Calculated properties

1. CSiO4 (space group R-3m): GGA-PBE calculated band gap 5.61 eV
2. hexagonal TiC (space group P63/mmc, No. 194): WC electronic density of states near the Fermi level (within about 0.2 eV) 0.121 states/eV per atom
3. orthorhombic MoW2 (space group Cmme, No. 67), ε_biax = +3.6% in the (001) plane: PET-MAD-S 1.6 (machine-learned potential) ΔE vs. the undeformed cell 47.02 meV atom⁻¹, direction-averaged in-plane stress σ_ip (positive for tension) 12.58 GPa
4. cubic In (space group I-43d, No. 220): rSCAN electronic density of states near the Fermi level (within about 0.2 eV) 0.482 states/eV per atom